{"compound": "OH-terminated α-cristobalite SiO2(101) bearing 4.9 single Si–OH groups per square nanometer", "system": "O atom (in C3H7AlO; bonded to C and Al; accepting an H bond from O) of the adsorbed product of the step O-AlMe(OiPr)* + H → O-Al(OiPr)* + CH4 (earlier: AlMe2(OiPr) monomer binds at O-H and loses Me as CH4), surface coverage 0.61 nm⁻²", "method": "HSE06 ΔSCF on r²SCAN+rVV10 geometries", "remark": "not checked against measurements; the product may have lower forms", "core-level O 1s binding-energy shift (relative to O bonded to C and Al in gaseous AlMe2(OiPr)) [eV]": -0.02}
{"compound": "amorphous phase of In-Ga-Zn-O with 2:3:1 cation stoichiometry", "system": "O atom (neighbours Ga at 1.89 Å (which has 5 O), Ga at 1.89 Å (5 O), In at 2.21 Å (6 O); 2.42 Å from the defect) at interstitial H (charge -1; as H on metal; nearest metals Zn at 1.6 Å, Ga at 1.9 Å, Zn at 2.3 Å, Ga at 2.8 Å and Ga at 3.0 Å)", "method": "LAK ΔSCF on r²SCAN geometries", "remark": "not checked against measurements; a learned potential made the glass; usually not the lowest form at this charge; without the cell's charged background, about 0.2 eV higher per unit of positive charge", "core-level O 1s binding-energy shift (relative to its element's mean in the defect-free film) [eV]": -0.64}
{"compound": "monoclinic HfO2(001) on amorphous SiO2", "system": "O atom (bonded to 1 H at 0.97 Å and 2 Si at 1.74 to 1.75 Å; bonded to the added H; 6.3 Å into the amorphous SiO2 from the interface) at interstitial H (charge +1; 6.7 Å into the amorphous SiO2 from the interface) in a stack", "method": "HSE06 ΔSCF", "remark": "atoms' shifts narrowly missed their lab check; one small model of the interface", "core-level O 1s binding-energy shift (relative to the same atom without the defect) [eV]": 4.27}
{"compound": "clean Mo(110)", "system": "O atom (bonded to C, and to 2 Mo of the surface; one of 2 alike) of intact adsorbed CO2, surface coverage 0.89 nm⁻²", "method": "r²SCAN ΔSCF on r²SCAN+rVV10 geometries", "remark": "not checked against measurements; at best metastable, as a reacted form is lower", "core-level O 1s binding-energy shift (relative to O bonded to C in gaseous CO2, after adding the adsorbate-free surface's work function) [eV]": -5.81, "initial-state part of the O 1s shift (relative to O bonded to C in gaseous CO2, after adding the adsorbate-free surface's work function) [eV]": -0.82, "final-state (screening) part of the O 1s shift (relative to O bonded to C in gaseous CO2, after adding the adsorbate-free surface's work function) [eV]": -4.99}
{"compound": "amorphous InGaZnO4 bearing 6.9 OH groups per square nanometer", "system": "O atom (in ClMoO2; bonded to Mo; accepting an H bond from O; one of 2 alike) of the adsorbed product of the step O-H* + MoO2Cl2 → O-MoO2Cl* + HCl, surface coverage 0.86 nm⁻²", "method": "r²SCAN ΔSCF on r²SCAN+rVV10 geometries", "remark": "not checked against measurements; one small patch, and a learned potential made the glass; the surface is metastable, as it has a lower form; the product may have lower forms; less sure, as electrons probably drifted into a level that the hole pulls down", "core-level O 1s binding-energy shift (relative to O bonded to Mo in gaseous MoO2Cl2) [eV]": -2.48, "final-state (screening) part of the O 1s shift (relative to O bonded to Mo in gaseous MoO2Cl2) [eV]": -1.29}
{"compound": "amorphous indium-gallium oxide (1:5 In:Ga)", "system": "O atom (neighbours Ga at 1.87 Å (which has 5 O), Ga at 1.88 Å (4 O), Ga at 1.96 Å (4 O); 2.87 Å from the defect) at an O vacancy (charge +2; the missing O was bonded to 2 In and 2 Ga; nearest metals Ga at 2.0 Å, In at 2.4 Å, In at 3.0 Å, Ga at 3.1 Å and In at 3.3 Å)", "method": "HSE06 ΔSCF on r²SCAN geometries", "remark": "not checked against measurements; a learned potential made the glass; includes a lasting rearrangement of the glass; without the cell's charged background, about 0.2 eV higher per unit of positive charge", "core-level O 1s binding-energy shift (relative to its element's mean in the defect-free film) [eV]": 0.31}
{"compound": "monoclinic hafnium(IV) oxide", "space_group": "#14", "system": "Mg on the Hf site neighboring Sn on the Hf site, charge 0, atom: O with 1 O at 1.49 Å, 1 Mg at 2.06 Å and 1 Hf at 2.20 Å, 2.1 Å from the defect", "method": "PBEsol ΔSCF on r²SCAN geometries", "remark": "such values missed their lab check; less sure, as charge may have moved towards the hole", "core-level O 1s binding-energy shift (relative to the same site in the perfect crystal) [eV]": 1.95, "core-level O 1s binding-energy shift (relative to the mean over O's sites in the perfect crystal) [eV]": 1.71}
{"compound": "amorphous phase of In-Ga-Zn-O with 3:1:1 cation stoichiometry", "system": "O atom (neighbours Ga at 1.84 Å (which has 3 O), Ga at 2.02 Å (5 O), In at 2.05 Å (5 O); 2.91 Å from the defect) at an O vacancy holding one H (charge -1; as H on metal; the missing O was bonded to 2 In and 1 Ga; nearest metals Ga at 1.9 Å, In at 2.2 Å, In at 2.5 Å, In at 3.5 Å and In at 3.7 Å)", "method": "r²SCAN ΔSCF", "remark": "not checked against measurements; a learned potential made the glass; it may ionize in a larger cell; metals trap two of the electrons, and in HSE06 such forms are almost never as stable as charge +1; without the cell's charged background, about 0.2 eV higher per unit of positive charge", "core-level O 1s binding-energy shift (relative to its element's mean in the defect-free film) [eV]": -0.25}
{"compound": "amorphous-phase Ga2O3", "system": "O atom (neighbours Ga at 1.84 Å (which has 4 O), Ga at 1.86 Å (4 O), Ga at 1.91 Å (5 O)), quenched, defect-free, sample ID 1", "method": "r²SCAN ΔSCF", "remark": "not checked against measurements; a learned potential made the glass", "core-level O 1s binding-energy shift (relative to its element's mean in the defect-free film) [eV]": -0.11}
{"compound": "amorphous phase of In-Ga-Zn-O with 3:1:2 cation stoichiometry", "system": "O atom (neighbours Zn at 1.83 Å (which has 3 O), Ga at 1.93 Å (5 O), In at 2.07 Å (5 O); 2.55 Å from the defect) at interstitial H (charge -1; as H on metal; nearest metals Zn at 1.7 Å, Ga at 1.8 Å, In at 2.6 Å, Ga at 3.2 Å and Zn at 3.2 Å)", "method": "r²SCAN ΔSCF", "remark": "not checked against measurements; a learned potential made the glass; usually not the lowest form at this charge; without the cell's charged background, about 0.2 eV higher per unit of positive charge", "core-level O 1s binding-energy shift (relative to its element's mean in the defect-free film) [eV]": -0.65}
{"compound": "amorphous Al2O3 on amorphous SiO2", "system": "O atom (bonded to 1 Si at 1.73 Å and 2 Al at 1.83 to 1.85 Å; 4.2 Å from the defect's centre; 1.3 Å into the amorphous Al2O3 from the interface) at an O vacancy with added H (charge -1; 1.2 Å into the amorphous Al2O3 from the interface) in a stack", "method": "HSE06 ΔSCF", "remark": "atoms' shifts narrowly missed their lab check; one small model of the interface; atoms move off their sites", "core-level O 1s binding-energy shift (relative to the same atom without the defect) [eV]": -0.97}
{"compound": "amorphous phase of In-Ga-Zn-O with 1:3:6 cation stoichiometry", "system": "O atom (neighbours Zn at 1.88 Å (which has 4 O), Zn at 1.97 Å (5 O), Zn at 2.01 Å (4 O), Ga at 2.15 Å (5 O); 3.74 Å from the defect) at interstitial H (charge -1; as H on metal; nearest metals Zn at 1.6 Å, Zn at 1.7 Å, Zn at 2.7 Å, Zn at 3.0 Å and Zn at 3.0 Å)", "method": "LAK ΔSCF on r²SCAN geometries", "remark": "not checked against measurements; a learned potential made the glass; usually not the lowest form at this charge; without the cell's charged background, about 0.2 eV higher per unit of positive charge", "core-level O 1s binding-energy shift (relative to its element's mean in the defect-free film) [eV]": -0.57}
{"compound": "clean TiN(100) surface", "system": "O atom (bonded to C, and to Ti of the surface; O-C 1.18 Å, O-surface Ti 2.25 Å; one of 2 alike) of intact adsorbed tricarbonyl(1,3-cyclohexadiene)ruthenium, surface coverage 0.86 nm⁻²", "method": "RPBE ΔSCF on r²SCAN+rVV10 geometries", "remark": "not checked against measurements", "core-level O 1s binding-energy shift (relative to O bonded to C in gaseous Ru(chd)(CO)3, after adding the adsorbate-free surface's work function) [eV]": -3.17}
{"compound": "amorphous In-Ga oxide (In:Ga = 1:1)", "system": "O atom (neighbours Ga at 1.91 Å (which has 5 O), In at 2.09 Å (4 O), In at 2.13 Å (5 O); 3.06 Å from the defect) at an O vacancy (charge 0; the missing O was bonded to 2 In and 1 Ga; nearest metals In at 1.8 Å, In at 2.3 Å, Ga at 3.0 Å, Ga at 3.1 Å and Ga at 3.3 Å)", "method": "HSE06 ΔSCF on r²SCAN geometries", "remark": "not checked against measurements; a learned potential made the glass", "core-level O 1s binding-energy shift (relative to its element's mean in the defect-free film) [eV]": -0.58}
{"compound": "HfO2/SiO2 gate stack on Si0.75Ge0.25(001) biaxially strained to Si", "system": "O atom (bonded to 2 Si at 1.64 Å with an angle of 164°; 2.4 Å into the amorphous SiO2 from the Si0.75Ge0.25/SiO2 interface at the channel's upper face) in a stack", "method": "r²SCAN ΔSCF on HSE06 geometries", "remark": "atoms' shifts narrowly missed their lab check; one small model of the interface; the alloy is an ordered stand-in", "core-level O 1s binding-energy shift (relative to the mean line inside the amorphous SiO2 on the channel's upper face) [eV]": 0.12}
{"compound": "diamond cubic Si", "space_group": "Fd-3m", "system": "N on Si's site next to interstitial O, charge -1, atom: O with 2 Si at 1.62 to 1.64 Å, part of the defect", "method": "PBEsol ΔSCF on r²SCAN geometries", "remark": "such values missed their lab check; one k-point can split like atoms by about 0.3 eV", "core-level O 1s binding-energy shift (relative to interstitial O at charge 0) [eV]": 0.00}
{"compound": "(001) silicon with HfO2 over an interlayer of SiO2", "system": "O atom (bonded to 3 Hf at 1.97 to 2.27 Å; 3.6 Å into the amorphous HfO2 from the SiO2/HfO2 interface nearest the channel's lower face) in a stack", "method": "r²SCAN ΔSCF on HSE06 geometries", "remark": "atoms' shifts narrowly missed their lab check; one small model of the interface; a final state kept from drawing electrons into an empty level; includes this model's interface dipole", "core-level O 1s binding-energy shift (relative to the mean line inside the amorphous SiO2 on the channel's upper face) [eV]": -1.38}
{"compound": "monoclinic hafnium zirconate (HfZrO4)", "space_group": "#7", "system": "Mg on the Hf site neighboring N on the O site, polar orthorhombic phase, Hf and Zr in alternate (001) planes, charge -1, on the O site with 2 Hf at 2.04 to 2.14 Å and 1 Zr at 2.17 Å, atom: O with 1 N at 1.52 Å, 1 Mg at 1.97 Å and 1 Zr at 2.12 Å, 1.5 Å from the defect", "method": "HSE06 ΔSCF on r²SCAN geometries", "remark": "such values missed their lab check", "core-level O 1s binding-energy shift (relative to the same site in the perfect crystal) [eV]": 1.08, "core-level O 1s binding-energy shift (relative to the mean over O's sites in the perfect crystal) [eV]": 0.84}
{"compound": "amorphous phase of In-Ga-Zn-O with 1:1:4 cation stoichiometry", "system": "O atom (neighbours Ga at 1.88 Å (which has 3 O), Zn at 1.95 Å (4 O), Zn at 2.01 Å (4 O), In at 2.39 Å (5 O); 2.67 Å from the defect) at an O vacancy holding one H (charge -1; as H on metal; the missing O was bonded to 1 In, 1 Ga and 1 Zn; nearest metals Ga at 2.0 Å, In at 2.1 Å, Zn at 2.4 Å, In at 3.2 Å and Zn at 3.5 Å)", "method": "r²SCAN ΔSCF", "remark": "not checked against measurements; a learned potential made the glass; it may ionize in a larger cell; metals trap two of the electrons, and in HSE06 such forms are almost never as stable as charge +1; without the cell's charged background, about 0.2 eV higher per unit of positive charge", "core-level O 1s binding-energy shift (relative to its element's mean in the defect-free film) [eV]": -0.18}
{"compound": "Si0.5Ge0.5(100)-(2×1) with the dangling bond of every dimer atom saturated by one H", "system": "O atom (in O2; bonded to O, and to Ge of the surface) of reacted O3 (split into O (on Si) and O2 (on Ge and Si)), surface coverage 0.82 nm⁻²", "method": "r²SCAN ΔSCF on r²SCAN+rVV10 geometries", "remark": "not checked against measurements; one random arrangement of the alloy; other products may be lower; less sure, as electrons probably drifted into a level that the hole pulls down", "core-level O 1s binding-energy shift (relative to O bonded to O in gaseous O3) [eV]": -5.09, "final-state (screening) part of the O 1s shift (relative to O bonded to O in gaseous O3) [eV]": -3.27}
{"compound": "c-diindium trioxide", "system": "F at an interstitial site, charge -1, atom: O with 4 In at 2.09 to 2.32 Å and 1 F at 2.45 Å, 2.4 Å from the defect", "method": "r²SCAN ΔSCF", "remark": "such values missed their lab check", "core-level O 1s binding-energy shift (relative to the perfect crystal) [eV]": -0.69, "initial-state part of the O 1s shift (relative to the perfect crystal) [eV]": -0.78, "final-state (screening) part of the O 1s shift (relative to the perfect crystal) [eV]": 0.09}
{"compound": "amorphous indium-zinc oxide (1:1 In:Zn)", "system": "O atom (of a hydroxyl; neighbours Zn at 2.02 Å (which has 4 O), In at 2.21 Å (6 O), Zn at 2.27 Å (5 O); H at 0.990 Å; 0.99 Å from the defect) at interstitial H (charge +1; as a hydroxyl; nearest metals Zn at 2.4 Å, In at 2.5 Å, Zn at 2.6 Å, In at 2.6 Å and In at 2.7 Å)", "method": "HSE06 ΔSCF on r²SCAN geometries", "remark": "a learned potential made the glass; without the cell's charged background, about 0.2 eV higher per unit of positive charge", "core-level O 1s binding-energy shift (relative to its element's mean in the defect-free film) [eV]": 1.21}
{"compound": "bare CoSi2(111), ending in a Si-Co-Si trilayer", "system": "O atom (bonded to C, and to Si and Co of the surface) of intact adsorbed HCHO, coverage 0.91 per nm²", "method": "r²SCAN ΔSCF on r²SCAN+rVV10 geometries", "remark": "not checked against measurements", "core-level O 1s binding-energy shift (relative to O bonded to C in gaseous HCHO, after adding the adsorbate-free surface's work function) [eV]": -2.70, "initial-state part of the O 1s shift (relative to O bonded to C in gaseous HCHO, after adding the adsorbate-free surface's work function) [eV]": 1.66, "final-state (screening) part of the O 1s shift (relative to O bonded to C in gaseous HCHO, after adding the adsorbate-free surface's work function) [eV]": -4.36}
{"compound": "non-crystalline Al2O3 on the (-201) plane of beta-phase Ga2O3", "system": "O atom (bonded to 2 Al at 1.82 to 1.90 Å and 2 Ga at 2.15 to 2.22 Å; 1.2 Å into the amorphous Al2O3 from the interface) in a stack", "method": "r²SCAN ΔSCF on HSE06 geometries", "remark": "atoms' shifts narrowly missed their lab check; one small model of the interface; the glass has partly ordered; includes this model's interface dipole", "core-level O 1s binding-energy shift (relative to the mean line inside the β-Ga2O3) [eV]": 0.31}